{"compound": "monoclinic NaAgIn2S4", "space_group": "C2/m, no. 12", "method": "DFT-LDA", "me* [mₑ]": 0.14}
{"compound": "tetragonal ordered Hf0.5Zr0.5O2", "space_group": "I4_1/a, no. 88", "method": "DFT (PBE)", "me* [mₑ]": 0.86}
{"compound": "orthorhombic TaNbV2O10", "space_group": "Amm2, no. 38", "method": "TPSS", "remark": "doubtful", "me* [mₑ]": 1.16}
{"compound": "3R-MoS2", "space_group": "R3m", "method": "DFT-LDA", "me* [mₑ]": 0.58, "measured": "MoS2 (P63/mmc): electron mass = 0.85 m_e (approximate, electron-doped surface layer, density of order 1e13 cm-2, ARPES)"}
{"compound": "tetragonal Mg2CdHg2Te5", "space_group": "I-4m2, no. 119", "system": "biaxial ε∥ = -3%, (110) plane", "method": "DFT-LDA", "me* [mₑ]": 0.06}
{"compound": "tetragonal hafnium germanate (HfGeO4)", "space_group": "P-4m2, no. 115", "method": "r2SCAN meta-GGA", "me* [mₑ]": 0.29}
{"compound": "In2NCl", "system": "two-dimensional crystal", "method": "PBEsol+D3(BJ)", "me* [mₑ]": 0.17}
{"compound": "orthorhombic ordered W0.25Mo0.75Te2", "space_group": "Imm2, no. 44", "system": "+2% (010) biaxial strain, out-of-plane dimension fixed", "method": "DFT (PBE)", "remark": "doubtful", "me* [mₑ]": 0.79}
{"compound": "trigonal ordered Mg0.5Zn0.5Te", "space_group": "P3m1, no. 156", "system": "+2.4% (0001) biaxial strain, out-of-plane dimension fixed", "method": "GLLB-SC", "me* [mₑ]": 0.15}
{"compound": "BiNbTe5", "space_group": "Pm", "method": "DFT-LDA", "remark": "doubtful", "me* [mₑ]": 2.04}
{"compound": "trigonal Cu2AlGaO4", "space_group": "P-31m, no. 162", "method": "DFT (PBEsol)", "me* [mₑ]": 0.57}
{"compound": "HfZr2S5Se", "space_group": "P3m1", "method": "PBE+D3(BJ)", "me* [mₑ]": 0.56}
{"compound": "monoclinic KLiMn3O6", "space_group": "C2, no. 5", "system": "pressure: 12 GPa", "method": "DFT (PBEsol)", "remark": "doubtful", "me* [mₑ]": 3.25}
{"compound": "cubic CaTiO3", "space_group": "Pm-3m", "system": "at 1.5 GPa", "method": "DFT (PBE)", "me* [mₑ]": 0.54}
{"compound": "GaScO3", "space_group": "Cm", "system": "+3.6% shear strain between [001] and [010]", "method": "rev-vdW-DF2", "me* [mₑ]": 0.41}
{"compound": "orthorhombic GeZr3O8", "space_group": "Pmm2, no. 25", "method": "DFT-LDA", "me* [mₑ]": 0.50}
{"compound": "K2GeBr6", "space_group": "P4/mnc", "method": "DFT (PBE)", "me* [mₑ]": 0.50}
{"compound": "trigonal CsSbP2O8", "space_group": "P-3, no. 147", "system": "-1.6% strain applied along the [0001] axis", "method": "DFT (PBEsol)", "me* [mₑ]": 1.04}
{"compound": "rhombohedral Li2ZrTeO6", "space_group": "R3, no. 146", "method": "DFT (PBEsol)", "me* [mₑ]": 0.80}
{"compound": "forsterite (magnesium orthosilicate)", "space_group": "Pnma, no. 62", "system": "-1.6% strain applied along the [100] axis", "method": "r2SCAN meta-GGA", "me* [mₑ]": 0.43}
{"compound": "InGaS2", "system": "sheet", "method": "WC", "me* [mₑ]": 0.21}
{"compound": "cubic KScTi2O6", "space_group": "Fm-3m, no. 225", "method": "DFT-LDA", "me* [mₑ]": 0.52}
{"compound": "orthorhombic H2SeO4", "space_group": "P2_12_12_1, no. 19", "system": "+1% [010] uniaxial strain, lateral dimensions fixed", "method": "DFT-LDA", "me* [mₑ]": 0.61}
{"compound": "rhombohedral Sc2InAl2N5", "space_group": "R-3m, no. 166", "method": "DFT-LDA", "me* [mₑ]": 0.39}